Simulation summary

1. LaCoF5 (C2/c): r2SCAN+U field gradient Vzz (La) -6.38 ×10²¹ V/m², field gradient's asymmetry (La) 0.31, quadrupole coupling size (La) 31.8 MHz, highest NQR line (La) 6.74 MHz, field gradient Vzz (Co) -8.85 ×10²¹ V/m², field gradient's asymmetry (Co) 0.67
2. RhMnTiGe (F4̄3m): r2SCAN + spin-orbit coupling valence split off energy 0.003 eV, valence spin splitting 0.00 meV, conduction spin splitting 4 meV, conduction spin splitting coefficient α 0.08 eV Å